{"formula": "C on Si's site with added H near the interface of Si4O5N2 on Si(001)", "case": "3.5 Å into the Si from interface 1", "xc": "HISS", "remark": "one site in one model; not checked against measurements", "binding energy Eb referenced to an isolated H atom, positive for a bound state, with the defect charge unchanged at 0 [eV]": 2.39, "Eb vs. free H atom (EF = EV of Si, positive if bound) [eV]": 2.73, "E_bind (isolated H atom reference, EF = EV + Eg/2 of Si, > 0 if bound) [eV]": 2.39, "energy gained on binding a free hydrogen atom when the Fermi level lies at the conduction band minimum of silicon [eV]": 2.39}
{"formula": "complex of a Si vacancy and added H near the a-SiO2/a-InGaZnO4 heterointerface", "case": "in the amorphous SiO2, 1.8 Å away from interface 1", "xc": "r2SCAN", "remark": "one site in one model; includes a wider rearrangement of the stack; not checked against measurements", "binding energy Eb referenced to an isolated H atom, positive for a bound state, with the defect charge unchanged at +1 [eV]": 5.22, "binding energy Eb referenced to an isolated H atom, positive for a bound state, with the defect charge unchanged at 0 [eV]": 4.76, "binding energy Eb referenced to an isolated H atom, positive for a bound state, with the defect charge unchanged at -1 [eV]": 5.08, "energy required to remove the H atom to a free atom, with the Fermi level at the VBM of amorphous InGaZnO4 [eV]": 5.21, "dissociation energy for release of a free H atom, EF at midgap of a-InGaZnO4 [eV]": 5.19}